Computed values

Compound, System, Theory, new Zn-As bond length in the product [Å], new C-Ga bond length in the product [Å]
bare GaAs(111)A-(2×2), "reaction Zn(C2H5)2(g) → ZnC2H5* + C2H5* (dissociative adsorption; ZnC2H5 goes to the As atom and C2H5 to the Ga atom) at two bonded surface atoms (bare Ga and bare As), A = 1.66 nm² per surface cell", r2SCAN+rVV10, 2.46, 1.99